r²SCAN ΔSCF on r²SCAN+rVV10 geometries gives a surface Si atom (bonded to 3 O, and to O of the adsorbate; 3.8 Å below the adsorbate-free surface's top heavy atom) beside adsorbed atomic O on α-cristobalite SiO2(101) with 2.4 OSiMe3 and 2.4 OH per nm² (coverage 0.61 per nm²) (remark: its lab check passed, but had no case like this; one of several forms of this termination; at best metastable, as a reacted form is lower; a bond of the surface opens) a Si 2p3/2 BE (vs. E_vac of the adsorbate-free surface, one-point calibration to experiment) of 107.83 eV, a ΔEB(Si 2p3/2) relative to the substrate line of -0.01 eV, a Si 2p3/2 BE shift from the substrate line (initial-state part only) of 0.02 eV and a final-state component of the Si 2p3/2 CLS (referenced to the substrate line) of -0.03 eV.

PBEsol ΔSCF on r²SCAN+rVV10 geometries gives a surface Si atom (bonded to 3 Si, and to O of the adsorbate; 2.0 Å below the adsorbate-free surface's top heavy atom) beside reacted CO2 (turned into C2H3O2 (with CH3 from the slab, on Si)) on Si(111), with one CH3 on each top Si atom (coverage 0.87 per nm²) (remark: other products may be lower) a Si 2p3/2 BE (vs. E_vac of the adsorbate-free surface, one-point calibration to experiment) of 104.17 eV and a ΔEB(Si 2p3/2) relative to the substrate line of 0.97 eV.